First-principles data

Task: estimate the DFT-r2SCAN result for Ni7ZnP2 (I4/mmm).
Answer: shear modulus G 83 GPa and elastic modulus (E) 218 GPa